## ScO [R-3m], (11-20) surface, 13.1 Å film
DFT (r2SCAN) results
average nearest-neighbour interatomic distance: 2.037 angstrom
z_max − z_min of the slab's atomic positions: 11.59 angstrom
shortest interatomic distance: 2.000 angstrom

## pyrochlore Lu2Ti2O7 [Fd-3m, no. 227]
DFT (r2SCAN) results
median energy of optical excitations: 7.344 eV

## Cu2C3S3 [P-1, no. 2], substitutional Pt on the Cu site (Pt_{Cu}) (site 3 of 3), 1 of 8 replaced
SG4 results
electronic density of states near the Fermi level (within about 0.4 eV): 0.245 states/eV per atom

## InAlSe2 [P-1, no. 2]
PET-MAD-S 1.6 (machine-learned potential) results
ΔHf: -0.79 eV per atom